We ran GGA-PBEsol on CaSb₂ (#63) and found that its ρ is 5.80 g/cc and its electronic density of states at the Fermi level N(EF) is 0.26 per eV per atom. When SrSiN₂ (#33) is calculated with r²SCAN, the ρ is 4.40 g/cc and the atomisation energy per atom is 5.33 eV atom⁻¹. When HgY₂H₂ (#139) is calculated with r²SCAN, the ρ is 7.44 g/cc, the E_hull (compound itself excluded from the hull) is -34 meV atom⁻¹, the atomisation energy per atom is 3.42 eV atom⁻¹ and the electronic density of states at the Fermi level N(EF) is 0.29 per eV per atom. We ran r²SCAN on CsBrF6 (R-3) and found that its ρ is 3.78 g/cc, its E_hull (compound itself excluded from the hull) is -68 meV atom⁻¹ and its atomisation energy per atom is 2.50 eV atom⁻¹. We ran r2SCAN+rVV10 on Sb₂As₂S₅I₂ (#5) and found that its ρ is 4.31 g/cc, its E_hull (compound itself excluded from the hull) is 35 meV atom⁻¹ and its atomisation energy per atom is 2.98 eV atom⁻¹. We ran r²SCAN on B₃AsP₂ (#160) and found that its ρ is 3.80 g/cc, its E_hull (compound itself excluded from the hull) is 39 meV atom⁻¹ and its atomisation energy per atom is 5.03 eV atom⁻¹. We ran rev-vdW-DF2 on TiAsTe (#71) and found that its ρ is 6.87 g/cc, its E_hull (compound itself excluded from the hull) is -36 meV atom⁻¹ and its electronic density of states at the Fermi level N(EF) is 0.17 per eV per atom. When Hf₂SeS (#187) is calculated with r²SCAN, the ρ is 10.68 g/cc, the E_hull (compound itself excluded from the hull) is 10 meV atom⁻¹, the atomisation energy per atom is 6.05 eV atom⁻¹ and the electronic density of states at the Fermi level N(EF) is 0.06 per eV per atom. We ran r²SCAN on ZnGeTe₂ (#156) and found that its ρ is 5.70 g/cc and its atomisation energy per atom is 2.72 eV atom⁻¹. When NaSbP₂S₆ (#7) is calculated with r²SCAN, the ρ is 2.84 g/cc, the E_hull (compound itself excluded from the hull) is 28 meV atom⁻¹ and the atomisation energy per atom is 3.31 eV atom⁻¹. When ZrCu₂Cl₆ (#5) is calculated with r2SCAN+D4, the ρ is 3.49 g/cc and the E_hull (compound itself excluded from the hull) is 11 meV atom⁻¹. We ran r²SCAN on Ca2Y7As6 (P-3m1) and found that its ρ is 4.46 g/cc, its E_hull (compound itself excluded from the hull) is 28 meV atom⁻¹, its atomisation energy per atom is 4.77 eV atom⁻¹ and its electronic density of states at the Fermi level N(EF) is 0.28 per eV per atom. We ran r²SCAN on In₂HgSe₄ (#121) and found that its ρ is 6.08 g/cc, its E_hull (compound itself excluded from the hull) is -27 meV atom⁻¹ and its atomisation energy per atom is 2.79 eV atom⁻¹. In experiments on In2HgSe4 (defect chalcopyrite, I-4), the density is 6.3 g/cm³. We ran r²SCAN on Li₈NS (#221) and found that its ρ is 1.13 g/cc, its atomisation energy per atom is 2.40 eV atom⁻¹ and its electronic density of states at the Fermi level N(EF) is 0.276 per eV per atom. We ran r²SCAN on NbY₄Te₅ (#87) and found that its ρ is 6.32 g/cc, its E_hull (compound itself excluded from the hull) is 314 meV atom⁻¹, its atomisation energy per atom is 4.61 eV atom⁻¹ and its electronic density of states at the Fermi level N(EF) is 0.60 per eV per atom. When Li2AgB (P-3m1) is calculated with r²SCAN, the ρ is 3.95 g/cc and the electronic density of states at the Fermi level N(EF) is 0.22 per eV per atom. When Hg2As2O7 (C2/c) is calculated with r²SCAN, the ρ is 6.97 g/cc and the atomisation energy per atom is 3.40 eV atom⁻¹. We ran r²SCAN on CaRh2PdB2 (Cmmm) and found that its ρ is 7.79 g/cc, its E_hull (compound itself excluded from the hull) is 80 meV atom⁻¹, its atomisation energy per atom is 5.49 eV atom⁻¹ and its electronic density of states at the Fermi level N(EF) is 0.41 per eV per atom. We ran r²SCAN on CsInF4 (P4/mbm) and found that its ρ is 4.82 g/cc, its E_hull (compound itself excluded from the hull) is 6 meV atom⁻¹ and its atomisation energy per atom is 4.02 eV atom⁻¹. When Ti₈Nd₆O₂₅ (#15) is calculated with r²SCAN, the ρ is 5.56 g/cc, the E_hull (compound itself excluded from the hull) is 30 meV atom⁻¹ and the electronic density of states at the Fermi level N(EF) is 0.00 per eV per atom. When InCd₃ (#221) is calculated with r²SCAN, the ρ is 8.23 g/cc, the E_hull (compound itself excluded from the hull) is 27 meV atom⁻¹ and the electronic density of states at the Fermi level N(EF) is 0.31 per eV per atom. We ran r²SCAN on Al₂OsRu (#225) and found that its ρ is 10.72 g/cc, its E_hull (compound itself excluded from the hull) is 21 meV atom⁻¹, its atomisation energy per atom is 5.98 eV atom⁻¹ and its electronic density of states at the Fermi level N(EF) is 0.69 per eV per atom. We ran r²SCAN on In₂Ru₂AcB (#63) and found that its ρ is 9.49 g/cc, its E_hull (compound itself excluded from the hull) is 68 meV atom⁻¹, its atomisation energy per atom is 4.91 eV atom⁻¹ and its electronic density of states at the Fermi level N(EF) is 0.49 per eV per atom. When Sn₂CoZr₆ (#189) is calculated with r²SCAN, the ρ is 7.27 g/cc, the E_hull (compound itself excluded from the hull) is 0 meV atom⁻¹, the atomisation energy per atom is 5.49 eV atom⁻¹ and the electronic density of states at the Fermi level N(EF) is 0.92 per eV per atom. We ran r²SCAN on Ga₃SrLi (#166) and found that its ρ is 4.68 g/cc, its E_hull (compound itself excluded from the hull) is 1 meV atom⁻¹, its atomisation energy per atom is 2.88 eV atom⁻¹ and its electronic density of states at the Fermi level N(EF) is 0.29 per eV per atom. When CoTaGe (#216) is calculated with r²SCAN, the ρ is 11.43 g/cc, the E_hull (compound itself excluded from the hull) is -210 meV atom⁻¹ and the atomisation energy per atom is 5.99 eV atom⁻¹. We ran r²SCAN on AlMgLiH₆ (#150) and found that its ρ is 1.35 g/cc, its E_hull (compound itself excluded from the hull) is -12 meV atom⁻¹ and its atomisation energy per atom is 2.57 eV atom⁻¹. We ran r²SCAN on SrNi5P3 (Cmcm) and found that its ρ is 6.52 g/cc, its E_hull (compound itself excluded from the hull) is -12 meV atom⁻¹, its atomisation energy per atom is 4.68 eV atom⁻¹ and its electronic density of states at the Fermi level N(EF) is 0.49 per eV per atom. We ran r²SCAN on Na₄P₂S₆ (#12) and found that its ρ is 2.11 g/cc, its E_hull (compound itself excluded from the hull) is -51 meV atom⁻¹ and its atomisation energy per atom is 3.41 eV atom⁻¹. We ran r²SCAN on NbBeCsO₄ (#4) and found that its ρ is 4.31 g/cc and its atomisation energy per atom is 5.92 eV atom⁻¹. When MgHoSiH (#129) is calculated with r²SCAN, the ρ is 5.60 g/cc, the E_hull (compound itself excluded from the hull) is 49 meV atom⁻¹ and the electronic density of states at the Fermi level N(EF) is 0.07 per eV per atom. When CaNaAs (#129) is calculated with r2SCAN+rVV10, the ρ is 3.15 g/cc, the E_hull (compound itself excluded from the hull) is 16 meV atom⁻¹ and the atomisation energy per atom is 3.16 eV atom⁻¹.